NaCl-type caesium chloride, neutral cesium vacancy, calculated in a cell of 32 atoms by r²SCAN => largest spin moment on one atom 0.102 μB
VTiLa6O12 (P-62m) by PBEsol (remark: doubtful: two programs disagree under PBEsol) => largest spin moment on one atom 1.630 μB
nickelous bromide (R-3m), ultrathin sheet, 2 monolayers by rVV10 => largest spin moment on one atom 1.410 μB
SbNiO3 (R3) by PBE => largest spin moment on one atom 1.442 μB
rutile-type vanadium difluoride, (001) surface plane, film thickness 6.5 Å by PBEsol => largest spin moment on one atom 2.203 μB
Ni6CoMn (P4/mmm), neutral interstitial nitrogen, calculated in a cell of 32 atoms by PBEsol (remark: doubtful) => largest spin moment on one atom 2.671 μB
Ag3Ni2 (C2/m), (100) surface plane, film thickness 7.6 Å by PBEsol => largest spin moment on one atom 0.320 μB
GeSiO4 (Cmmm), substitutional nitrogen impurity at the oxygen site (next to 1 Ge and 2 Si), biaxial ε_∥ = +2% on (001) ≡ {001}_tet, 12.5% N by PBEsol (remark: doubtful) => largest spin moment on one atom 0.306 μB
zinc-blende ZnSe (F-43m), Ga substituting for Zn, 1 in 16 by LDA => largest spin moment on one atom 0.279 μB
CdMnTe2 (Pmn21), (100) surface, 4.6 Å film by PBE (remark: not the ground state) => largest spin moment on one atom 4.210 μB
vacancy-ordered double perovskite cesium hexabromostannate(IV) (Fm-3m), neutral cesium vacancy, calculated in a cell of 36 atoms by PBEsol => largest spin moment on one atom 0.033 μB
FeLiRb2F6 (P-3m1), (11-20) surface plane, film thickness 6.1 Å by PBEsol => largest spin moment on one atom 4.095 μB
elpasolite FeNaRb2F6 by PBEsol+U => largest spin moment on one atom 4.044 μB
LaCrO3 (R-3c) by PBE => largest spin moment on one atom 2.606 μB; vs measured: LaCrO3 (perovskite, Pnma): ordered moment 2.8 μB (for Cr)
spinel cadmium selenochromite (Fd-3m) by LAK => largest spin moment on one atom 3.197 μB
Hf3TiO8 (Fmm2), La substituting for Hf (8-fold site), 1 in 6 by PBE => largest spin moment on one atom 0.196 μB
CdMgTe2 (P3m1), substitutional bismuth impurity at the tellurium site (next to 3 Cd and 1 Mg), 1 in every 18 substituted by PBE => largest spin moment on one atom 0.210 μB
lanthanum polyphosphate (C222_1), substitutional nitrogen impurity at the oxygen site (site 4 of 5), 1 in every 18 substituted by r2SCAN+D4 (remark: doubtful: differences from other cells or methods may come from unequal k-meshes, smearings or other settings) => largest spin moment on one atom 0.577 μB
Mn2P2SeS5, ultrathin sheet by PBEsol (remark: not the ground state) => largest spin moment on one atom 4.112 μB
tetragonal ferrous telluride (P4/nmm), ultrathin sheet, layer count 1 by PBE => largest spin moment on one atom 1.854 μB
CoZnBr4, ultrathin sheet by PBEsol => largest spin moment on one atom 2.369 μB
Al2CrMnO4Cl4 (Fmm2) by HSE06 => largest spin moment on one atom 3.373 μB
cubic perovskite RbMnF3 (Pm-3m) by LDA => largest spin moment on one atom 4.310 μB
MnAs2O6 (P-31m) by PBEsol => largest spin moment on one atom 4.396 μB